Calculated properties

hexagonal MnPd₅ in P6̄2m by TM (remark: not the ground state) → density of states within about 0.2 eV of the Fermi level 1.234 states/eV per atom, spin polarisation near the Fermi level -0.88 %, largest spin moment on one atom 4.002 μB